r2SCAN meta-GGA gives an O atom (bonded to 1 In, 2 Ga and 1 Zn; to 1 In, 1 Ga and 1 Zn without the defect; 3.75 Å from the defect) at interstitial H (charge -1; as a hydroxyl; nearest metals Ga at 2.6 Å, Ga at 2.6 Å, Ga at 2.8 Å, Ga at 3.4 Å and Zn at 3.4 Å) in In-Ga-Zn oxide (amorphous, 2:3:1 metal atomic ratio) (remark: such values missed their lab check; a learned potential made the glass; it may ionize in a larger cell; metals trap two of the electrons, and in HSE06 such forms are almost never as stable as charge +1; the sign means little, as η is near 1) a quadrupole coupling C_Q of ¹⁷O of -3.00 MHz and a field-gradient asymmetry η of 0.94.

LAK on r2SCAN geometries gives an O atom (bonded to 3 In; 3.59 Å from the defect) at an O vacancy holding two H (charge +2; as one H on metal and a hydroxyl; the missing O was bonded to 1 In, 2 Ga and 1 Zn; nearest metals Ga at 1.7 Å, Zn at 2.0 Å, In at 2.2 Å, Ga at 2.9 Å and In at 3.8 Å) in In-Ga-Zn oxide (amorphous, 2:1:1 metal atomic ratio) (remark: such values missed their lab check; a learned potential made the glass) a quadrupole coupling C_Q of ¹⁷O of 5.18 MHz.